MgMn2Ge4O12 in C2, #5; r2SCAN+U; manganese 3d occupation number per atom: 4.9; barycentre of the filled part of the Mn 3d band referenced to the valence band edge E_v: -3.66 eV; germanium 4s occupation number per atom: 0.5; barycentre of the filled part of the Ge 4s band referenced to the valence band edge E_v: -8.48 eV; germanium 4p occupation number per atom: 1.0; barycentre of the filled part of the Ge 4p band referenced to the valence band edge E_v: -5.28 eV
Ag2Al in Cm, #8; r²SCAN; silver 4d occupation number per atom: 9.8; DOS-weighted average of E − E_F over occupied Ag 4d states: -5.37 eV; aluminum 3p occupation number per atom: 2.5; DOS-weighted average of E − E_F over occupied Al 3p states: -3.82 eV
BaScSn in P4/nmm, #129; r²SCAN; tin 5p occupation number per atom: 4.0; DOS-weighted average of E − E_F over occupied Sn 5p states: -1.71 eV
NaSnSb in P63mc, #186; r2SCAN+rVV10; tin 5s occupation number per atom: 1.6; DOS-weighted average of E − E_F over occupied Sn 5s states: -7.28 eV; tin 5p occupation number per atom: 2.6; DOS-weighted average of E − E_F over occupied Sn 5p states: -2.97 eV; antimony 5s occupation number per atom: 1.7; DOS-weighted average of E − E_F over occupied Sb 5s states: -9.58 eV